Calculated properties

r²SCAN+rVV10 gives a freestanding (011)-oriented Hf$_{0.5}$Zr$_{0.5}$O$_{2}$ thin film 8 cation layers thick, cut from the ferroelectric orthorhombic Pca2_1 phase (P$_{s}$ along c, interleaved Hf and Zr atomic layers, double-sided NH$_{3}$ adsorption, 1 per side per 37 Å² cell) (remark: not checked against measurements; includes the effect of the field from its faces' net charge; it may have no barrier to the lower form; only metastable) an excess stress per surface in the direction of the 5.25 Å cell edge (positive values tensile) of -1.22 N/m, an excess in-plane normal force per unit width per face perpendicular to the 5.25 Å cell edge (positive in tension) of 0.20 N/m and an abs. excess shear stress (per face, along the 5.25 Å cell axis) of 0.26 N/m.